Calculated properties

Within rev-vdW-DF2, the band of the O-H stretch of OH bonded to two Zr (4 modes per cell) at the reacting site before the step O-H* + HfCl4 → O-HfCl3* + HCl on hydroxylated monoclinic ZrO2(001) slab carrying 7.5 bridging OH groups per square nanometer (1.1 nm² surface cell) (remark: such values missed their lab check in r2SCAN+rVV10) is found to have a harmonic band position averaged over modes with intensities as weights of 3687 1/cm.
An O atom (bonded to 1 In and 3 Ga; 3.19 Å from the defect) at an O vacancy (charge 0; the missing O was bonded to 3 Ga; nearest metals Ga at 1.5 Å, Ga at 2.0 Å, Ga at 2.1 Å, In at 3.5 Å and Ga at 3.7 Å) in amorphous In-Ga oxide (In:Ga = 1:5) was studied in HSE06 on r2SCAN geometries (remark: such values missed their lab check; a learned potential made the glass), where its ¹⁷O quadrupolar coupling constant C_Q equals -2.37 MHz.
The etch step (*Ge)2(*GeH)Ge(OH) + HCl(g) → (*Ge)2GeCl(OH) + *GeH2 (HCl breaking the Ge-Ge dimer bond) on OH/H-terminated Ge(100)-(2×1) (one of each per dimer, all OH on one side of the row) (at the Ge that loses its 2.51 Å bond, starting from O at 1.80 Å and Ge at 2.44, 2.45, 2.51 Å, 1.28 nm² surface cell) was studied in transition-state theory on HSE06-D3(BJ)//r2SCAN+rVV10 with a ωB97M-V cluster correction (remark: r2SCAN+rVV10 missed its lab check on barriers; a higher saddle may lie on the way; a lower path may exist; a proton is already shared or passed in the adsorbed state), where its log10 k (k in s⁻¹, reaction from the adsorbed state, 25 °C) equals -16.3, its log10 k (k in s⁻¹, reaction from the adsorbed state, 250 °C) equals -3.5 and its log10 k (k in s⁻¹, reaction from the adsorbed state, 600 °C) equals 3.4.
Within transition-state theory on PBEsol, a single V atom adsorbed on Pd(100) (remark: the same calculation in r2SCAN+rVV10 missed its lab check on barriers; the adatom is metastable, as it's lower once it enters or rearranges the surface; the prefactor is assumed, and may be tenfold off) is found to have an atomic exchange rate per path, adatom with surface atom, at 25 °C of 2e+09 s⁻¹, an atomic exchange rate per path, adatom with surface atom, at 100 °C of 1e+10 s⁻¹, an atomic exchange rate per path, adatom with surface atom, at 250 °C of 6.5e+10 s⁻¹ and an atomic exchange rate per path, adatom with surface atom, at 400 °C of 1.8e+11 s⁻¹.
C_i near the interface of nitrided SiO2 with polar-face 4H-SiC (0.6 Å into the amorphous SiO2 from interface 2, the C face, (000-1), of 4H-SiC against nitrided SiO2, bonded to 2 C at charge +2, bonded to 1 C + 3 Si at charge -2, Fermi level at the VBM of 4H-SiC, against graphite) was studied in HISS (remark: one site in one model; includes a wider rearrangement of the stack; its depth differs with its charge; not checked against measurements), where its defect formation energy E_f for q = +2 equals 0.58 eV and its defect formation energy E_f for q = -1 equals 5.29 eV.
An ordered monolayer of the thiol C11H24S (R-SH → RS* + H*, R = undecyl, H* on a surface anion) on bare wurtzite ZnO(10-10) (2.98 molecules per nm², 1 per cell) was studied in rev-vdW-DF2 (remark: this kind of calculation missed its lab check), where its monolayer thickness (top atom of the uncoated surface to top atom of the molecules, excluding H) equals 9.4 Å.
Within r2SCAN ΔSCF, an O atom (of a hydroxyl; neighbours In at 2.15 Å (which has 6 O), In at 2.20 Å (6 O), In at 2.29 Å (6 O); H at 0.978 Å; 0.98 Å from the defect) at interstitial H (charge -1; as a hydroxyl; nearest metals In at 2.6 Å, In at 2.7 Å, In at 2.7 Å, In at 2.7 Å and In at 2.9 Å) in glassy In2O3 (remark: a learned potential made the glass; it may ionize in a larger cell; metals trap two of the electrons, and in HSE06 such forms are almost never as stable as charge +1; without the cell's charged background, about 0.2 eV higher per unit of positive charge) is found to have an O 1s XPS binding energy shift vs. the mean over O atoms in the defect-free film of 1.87 eV.
The etch step (*N)(*O)2Si(NH2) + H2O(g) → (*O)2Si(NH2)(OH) + *NH (H2O breaking the Si-N back bond) on amorphous Si2N2O surface bearing 1.7 NH2 groups, 3.4 OH groups and 3.4 NH groups per square nanometer (fourfold-coordinated Si, initially 1.63/1.64 Å from its O neighbors and 1.71/1.72 Å from its N neighbors, 1.72 Å bond dissociates, 1.18 nm² simulation cell) was studied in r2SCAN+rVV10 (remark: not checked against measurements; one patch of a glass that a learned potential made; one site of one small amorphous model; the surface is metastable, as it has a lower form), where its reactant adsorption energy (negative if bound) equals -0.92 eV and its reaction energy E_rxn of product formation at the best site located, referenced to infinitely separated reactants equals -0.18 eV.
Within r2SCAN on HSE06 geometries, the (In(Hf) + Lu(Hf)) complex in monoclinic hafnium(IV) oxide [P2_1/c] (charge -1, spin 1/2, about C1 symmetry, nucleus: O with 2 Hf at 2.00 to 2.09 Å and 1 Lu at 2.15 Å, 2.83 Å from the atom with the most spin) (remark: this charge is never the stable one; in a test radical the isotropic part was over 25% off the all-electron value) is found to have an isotropic hyperfine parameter a for ¹⁷O of -7.04 MHz and an anisotropic part b of the ¹⁷O hyperfine interaction (A∥ = a_iso + 2b) of -5.97 MHz.
Within r2SCAN meta-GGA, an O atom (bonded to 3 In and 1 Zn; 3.06 Å from the defect) at an O vacancy holding one H (charge -1; as H on metal; the missing O was bonded to 2 In and 2 Zn; nearest metals In at 2.2 Å, In at 2.3 Å, Zn at 2.4 Å, Ga at 2.9 Å and Zn at 3.0 Å) in amorphous InGaZnO_x (In/Ga/Zn molar ratio 2/1/3) (remark: not checked against measurements; a learned potential made the glass; it may ionize in a larger cell; metals trap two of the electrons, and in HSE06 such forms are almost never as stable as charge +1; without the cell's charged background, about 0.2 eV higher per unit of positive charge; with the core hole its sign may differ) is found to have an initial-state O 1s core-level shift (CLS) from the mean O binding energy in the defect-free film of -0.06 eV and an initial-state oxygen 1s core-electron binding energy minus that of the same atom without the defect of -0.01 eV.
The band of the rock of CH3 bonded to Si (mixed with the motion of the slab's own bonds; the 2nd highest in wavenumber of 3 such; 3 modes per cell) at the reacting site after the step O-H* + SiMe3(NC4H8) → O-SiMe2(NC4H8)* + CH4 on amorphous SiO2 with a surface OH density of 4.1 nm⁻² (1.5 nm² surface cell) was studied in r2SCAN+rVV10 (remark: one small patch, and a learned potential made the glass; the product may have lower forms), where its contribution of the assigned motion to the band equals 27 %.
Within HSE06 (partly with r2SCAN force constants) + T-matrix, Hf(Ga) in gallium monoarsenide (defect charge of +1) (remark: not checked against measurements; the defect's scattering is probably a little low; a charged defect's resonance can depend on the cell's size; from a small supercell, whose images affect the defect strongly) is found to have a lowest resonant phonon-scattering frequency, sharp or broad, from the scattering phase shifts of 1.8 THz.
The (Te(As) + H(i)) complex in aluminium arsenide (most stable configuration of each charge state) was studied in HSE06 hybrid DFT (remark: not checked against measurements), where its relaxation volume in charge state 0 equals 11.9 Å^3, its formation energy sensitivity to equibiaxial tensile strain in the (001) plane for the defect with charge 0, ∂E_form/∂ε equals -59 meV/% and its strain derivative of the defect formation energy under uniaxial tension along [110], charge state 0 equals -29 meV/%.
Within RPBE//r2SCAN+rVV10, the reaction N2H4(g) → NH2* + NH2* (dissociative adsorption; NH2 goes to the Ga atom and NH2 to the N atom) at two top atoms that face each other across a trough (bare Ga and bare N) on unpassivated clean GaN(10-10) surface (1.32 nm² supercell) (remark: r2SCAN+rVV10 missed its lab check on barriers) is found to have an energy barrier measured from the adsorbed state of 2.24 eV, a transition state energy with respect to the isolated reactants of 1.02 eV and a ΔE‡_rev of 1.88 eV.
the reaction AlHCl* → AlCl* + H* on Al/Cu-terminated η2-CuAl(001) (axes b < c < a) was studied in harmonic transition-state theory on r2SCAN+rVV10//rev-vdW-DF2 (remark: the same calculation in rev-vdW-DF2 missed its lab check on barriers), where its log10(kf/s⁻¹) at 200 °C equals 5.1, its log10(kf/s⁻¹) at 300 °C equals 6.4, its log10(kf/s⁻¹) at 400 °C equals 7.4 and its log10 of the reverse rate constant in s⁻¹ at 300 °C, per site at unit coverages equals 9.4.
MoO2Br2_ads → MoO2Br_ads + Br_ads on silicon-terminated Mo5Si3(110) was studied in harmonic transition-state theory on RPBE//rev-vdW-DF2 (remark: the barrier may be too low, as DFT didn't follow the whole path; it probably has a faster way to split), where its log10(kf/s⁻¹) at 200 °C equals 12.1, its log10(kf/s⁻¹) at 300 °C equals 12.4, its log10(kf/s⁻¹) at 400 °C equals 12.5, its log10 of the reverse rate constant in s⁻¹ at 300 °C, per site at unit coverages equals 4.6 and its reactive sticking coefficient at 300 °C (log10) equals 0.0.
Within HISS, an N dangling bond back-bonded to two Si with F added, near the interface of Si3N4 with the polar faces of Al0.25Ga0.75N (1.8 Å into amorphous Si3N4 from interface 2 (N face, (000-1), of Al0.25Ga0.75N)) (remark: one site in one model; the site was built around H, so may be tight; a lower structure may be missing; the passivant doesn't stay bonded at the defect; the defect moves or rebonds away from this site; not checked against measurements) is found to have a passivation reaction energy relative to F2 molecules, with the Fermi level at Al0.25Ga0.75N midgap (negative if exothermic) of -1.75 eV and a passivation reaction energy (negative if exothermic) from HF, releasing 1/2 H2, Fermi level at mid-gap of Al0.25Ga0.75N of 1.29 eV.
tungsten(IV) selenide [P6_3/mmc] (2H structure, (10-10)[-12-10] shear strain applied, other strain components free to relax) was studied in r2SCAN+rVV10, where its ΔV/V0 at shear strain γ = 1.4% equals 0.0 %, its ΔV/V0 at shear strain γ = 3.5% equals 0.1 %, its ΔV/V0 at shear strain γ = 7% equals 0.3 %, its ΔV/V0 at shear strain γ = 10.5% equals 0.6 %, its ΔV/V0 at shear strain γ = 14% equals 0.9 % and its ΔV/V0 at shear strain γ = 17.5% equals 1.3 %.
an Co atom dissolved interstitially in amorphous Zr2Al2O7 (charge state +2, averaged over cells) was studied in DD-PBE0 on r2SCAN geometries (remark: not checked against measurements; a learned potential made the glass), where its energy barrier to migrate 10 Å from the most stable site equals 2.64 eV.
Ca-Ge co-doped h-BN-like GaN (4.17% Ca, 4.17% Ge of cation sites), constrained to be planar (stress-free, Ga44Ca2Ge2N48 SQS supercell, one configuration) was studied in r2SCAN meta-GGA (remark: not checked against measurements), where its lattice parameter a equals 3.333 Å and its lattice constant c equals 4.715 Å.
an Ir atom dissolved interstitially in amorphous Y2Si2O7 (total charge +3, EF halfway between the band edges, sample mean over cells with the metal at each cell's lowest-energy site) was studied in HSE06 on r2SCAN geometries (remark: not checked against measurements; a learned potential made the glass; the glass settled further in some cells), where its solution energy (atomic Ir reference) equals -2.51 eV.
A recoiling B atom in BN (hexagonal BN structure, bonded to 3 N, 192-atom cell at 0 K, at r2SCAN+rVV10's lattice, kicked along [-1 0.31 0.69 0.57], 47° from pointing at a bonded neighbour, on a line that passes 0.8 Å from the N atom 4.0 Å ahead, one trajectory after a recoil of 42.8 eV) was studied in r2SCAN meta-GGA (remark: not checked against measurements), where its maximum potential energy along the trajectory relative to the perfect crystal equals 34.73 eV.
The (Al(Ge) + Al(Ge)) complex in rutile germanium(IV) oxide (charge -1, spin 1/2, about Cs symmetry, nucleus: O with 2 Ge at 1.86 to 1.87 Å and 1 Al at 1.87 Å, 2.65 Å from the atom with the most spin, mean of 2 alike) was studied in PBEsol on HSE06 geometries, where its isotropic hyperfine parameter a for ¹⁷O equals -2.24 MHz, its anisotropic part b of the ¹⁷O hyperfine interaction (A∥ = a_iso + 2b) equals -6.58 MHz, its ¹⁷O quadrupolar coupling constant CQ equals 5.82 MHz and its net spin within the atom's Voronoi cell equals 0.039 electrons.
Within r2SCAN meta-GGA, cadmium monosulfide [P6_3mc] (wurtzite, (10-10)[-12-10] shear, all other stress components relaxed) is found to have a length of the most stretched Cd–S bond at 31.5% shear strain of 2.607 Å.